Calculated properties

When the point defect Ni_Mn in CoMn₃ in P6₃/mmc, #194 (site fraction 1/18) is calculated with DFT (LDA) (remark: doubtful: it includes the strain energy of another functional's geometry), the substitution energy E_sub is 0.21 eV. When the point defect v_F[0] (site 1 of 3) in MoMgF₅ in C2/c, #15 (28-atom supercell) is calculated with DFT-r2SCAN (remark: not the ground state; doubtful: the run may have ended in a false, metastable or unconverged electronic or spin state), the calculated max. energy gap near EF is 0.724 eV and the calculated electronic gap between occupied and empty levels is 0.306 eV. When a thin film exposing the (010) face of BiSb₃Te₆ (≈8-Å-thick layer with the outermost Te substituted by S, indices in the ordered crystal's lattice basis) is calculated with HISS, the ionization potential (IP) is 5.41 eV. When Ti₂MoHf₂S₅Se₅ in Cm, #8 is calculated with rVV10, the average DOS within approximately ±0.4 eV of the Fermi level is 0.368 states/eV per atom, the spin polarisation near the Fermi level is 18.74 % and the largest local magnetic moment (spin contribution) is 1.104 Bohr magnetons. When the point defect Al_Sb[0] in AlIn₅P₄Sb₂ in Pmm2, #25 (24-atom host supercell, chemical potentials taken from the elemental phases) is calculated with WC (remark: doubtful: it includes the strain energy of another functional's geometry), the formation energy is 1.70 eV. When the point defect In_Ga in GaCd₂AgTe₄ in I-42m, #121 (site fraction 1/4) is calculated with GW (G₀W₀@r²SCAN), the calculated max. energy gap near EF is 1.149 eV and the calculated electronic gap between occupied and empty levels is 1.149 eV. When PtIr₃ in I4/mmm, #139 is calculated with DFT-HSE06, the calculated energy gap is 0.00 eV. When a 2D form of BiSF in P3m1, #156 (1 monolayer) is calculated with rev-vdW-DF2 (remark: doubtful), the ionization potential (IP) is 7.22 eV.